First-principles data

amorphous In-Zn oxide (In:Zn = 1:1), O atom (bonded to 4 In; 2.65 Å from the defect) at interstitial H (charge -1; as a hydroxyl; nearest metals Zn at 2.0 Å, In at 2.4 Å, In at 2.7 Å, In at 2.7 Å and In at 3.0 Å) by r²SCAN (remark: not checked against measurements; a learned potential made the glass; metals trap two of the electrons, and in HSE06 such forms are almost never as stable as charge +1; without the cell's charged background, about 0.2 eV higher per unit of positive charge; with the core hole its sign may differ) => O 1s binding energy shift without final-state effects, relative to the O average in the defect-free film 0.04 eV, O 1s binding energy shift in the initial-state approximation, relative to the same atom without the defect 0.29 eV
loss of one H atom from adsorbed MoO(OH)Br2 to the surface, forming MoO2Br2* and H*, on Si-terminated MoSi2(112) in the tetragonal phase by harmonic transition-state theory on RPBE//rev-vdW-DF2 (remark: the surface itself rearranges; the saddle is mainly another motion than the bond's breaking; further bonds break past the saddle) => lg(k_fwd/s⁻¹) at 200 °C 2.9, lg(k_fwd/s⁻¹) at 300 °C 4.7, lg(k_fwd/s⁻¹) at 400 °C 6.0, log10(k_rev/s⁻¹) at 300 °C, per site at unit coverages 1.4
non-crystalline In–Ga–Zn oxide with [In]:[Ga]:[Zn] = 1:2:1, In atom (bonded to 5 O at 2.06 to 2.25 Å), pristine structure from quench run 3 by r²SCAN with semicore states (remark: such values missed their lab check, which had only other elements; a learned potential made the glass) => QCC C_Q for In-115 -316 MHz
amorphous SiO2 surface at a coverage of 4.1 OH per nm², C atom (in a molecule with no bond to the surface; bonded to 3 H and N; one of 2 alike) of intact adsorbed SiMe3(NMe2), surface coverage 0.69 nm⁻² by r²SCAN+rVV10 (remark: one small patch, and a learned potential made the glass; the surface is metastable, as it has a lower form) => shortest C–H bond length 1.09 angstrom, C-H bond length (max) 1.10 angstrom, C-N bond distance 1.47 angstrom, perpendicular height above the outermost heavy atom of the adsorbate-free substrate 1.9 angstrom
F-doped ZnO (P63mc, 2.78% of O sites substituted, 1.2×10²¹ cm⁻³), periodically doped with neutral impurities, r2SCAN cell parameters from before doping, excluding SOC by r²SCAN (remark: not checked against measurements) => VBM shift upon doping, with host-core alignment -0.019 eV, remaining spectral weight at the top of the valence band 92 %, VBM weight on F 0.1 %, CBM energy of the doped crystal relative to the pristine CBM, after alignment at the host cores -0.080 eV, CBM spectral weight 99 %, F character of the CBM 0.6 %
CH3C(CH3)OH* → CH3C(CH3)O* + H* on Cu(111) by r²SCAN+rVV10//rev-vdW-DF2 (remark: not checked against measurements) => ΔE_rxn (species adsorbed separately) -0.59 eV
Si(100)-(2×1), with one F on each dimer atom, etch step (*Ge)2SiF2 + F2(g) → (*Ge)SiF3 + *GeF (F2 breaking the Si-Ge back bond; once the site has reacted with 1 F2; Ge in place of three of the site's Si neighbours), 1.18 nm² cell by RPBE//r²SCAN+rVV10 (remark: not checked against measurements; a ligand bridges two atoms, which the equation doesn't show) => reaction energy ΔE_r from the isolated reactants to the product -5.86 eV
amorphous-phase In2O3, In atom (bonded to 5 O at 2.04 to 2.36 Å), pristine structure from quench run 3 by HSE06 on r²SCAN geometries (remark: such values missed their lab check, which had only other elements; a learned potential made the glass) => QCC C_Q for In-115 90 MHz